Calculated properties

At the HSE06@PBE level, Ba2ZnB2O6 (R-3m) shows a calculated smallest direct gap of 5.553 eV.

According to DFT-HSE06, Li$_7$TaO$_6$ (R3, #146) (-0.5% (10$\bar{1}$0) biaxial strain) has a calculated smallest direct gap of 6.382 eV, a hole mass (harmonic mean over directions) of 1.141 m_e, an energy relative to the unstrained cell of 0.396 meV/atom and a mean in-plane stress, positive in tension of -1.001 GPa.

According to DFT-HSE06, KAsS3 (Immm) has a calculated smallest direct gap of 2.459 eV.

At the rVV10 level, C$_{28}$H$_{26}$N$_4$S$_4$ (P$\bar{1}$, #2) (remark: doubtful: the cell isn't fully relaxed) shows a calculated smallest direct gap of 0.807 eV.

According to DFT-HSE06, CsRb3Cd4O2Te4 (P1) has a calculated smallest direct gap of 2.317 eV.

At the DFT-HSE06 level, BaRa2Ga3Si3H3 (R3) (on the lattice of BaRa2Al3Si3H3) shows a calculated smallest direct gap of 1.415 eV.

At the DFT-HSE06 level, CaSnNb2O8 (I-4m2) shows a calculated smallest direct gap of 3.744 eV and a median energy of the optical transitions of 9.514 eV.

According to HSE06+D3(BJ), C$_4$H$_3$F$_2$N (Pbca, #61) (at 2 GPa) has a calculated smallest direct gap of 4.548 eV.

According to DFT-HSE06, Cd3Be2STe4 (Cm) (+4.5% shear strain between [010] and [100]) has a calculated smallest direct gap of 1.968 eV, a hole mass (harmonic mean over directions) of 0.320 m_e, an energy relative to the unstrained cell of 3.013 meV/atom and a shear stress of 0.779 GPa.

According to DFT (LDA), C$_{31}$H$_{19}$N$_3$ (Cc, #9) (at 3 GPa) has a calculated smallest direct gap of 2.005 eV.

At the HSE06+D3 level, Al6Se5S (P3m1) (at 0.5 GPa) shows a calculated smallest direct gap of 3.147 eV and a hole mass (harmonic mean over directions) of 0.513 m_e.

At the DFT-PBEsol level, CsHBr2 (I4/mcm) shows a calculated smallest direct gap of 4.557 eV.

According to vdW-DF2, Pb$_3$CdSSe$_3$ (P4mm, #99) (+1% (001) biaxial strain) (remark: doubtful: the gap is so narrow that the bands may be crossed or inverted) has a calculated smallest direct gap of 0.687 eV.

At the DFT-HSE06 level, Hg$_3$PI$_3$ (Pm, #6) shows a calculated smallest direct gap of 1.559 eV and a hole mass (harmonic mean over directions) of 0.336 m_e.

According to PBEsol+D3, chalcopyrite ZnSnP2 (I-42d) has a calculated smallest direct gap of 1.005 eV. In experiments on it, the band gap is 1.66 eV.

At the DFT-HSE06 level, GaAl6P7 (R3m) shows a calculated smallest direct gap of 3.113 eV.